- Nb5Au (space group Cmmm): HSE06 calculated VBM–CBM gap 0.00 eV
- monoclinic Pb₆S₂TeSe₃ (space group C2, no. 5): GW (G0W0 from r²SCAN) calculated VBM–CBM gap 0.79 eV
- GaPtMg₂Sr, slab cut parallel to the (100) plane, about 9 Å thick, with In for the outermost Ga: HISS calculated VBM–CBM gap 0.00 eV
- rhombohedral Bi₂HgRb₂Cs₂ (space group R3̄m, no. 166), (112̄0) surface plane, 15.9 Å film: HSE06 calculated VBM–CBM gap 0.70 eV